GaAu2Sr (space group P6_3/mmc), Ag_Au, on 1 of 16 sublattice sites by mBEEF => electronic density of states near the Fermi level (within about 0.4 eV) 0.434 states/eV per atom
CuTi5Sb3 (space group P6_3/mcm) by GAM => electronic density of states near the Fermi level (within about 0.4 eV) 0.788 states/eV per atom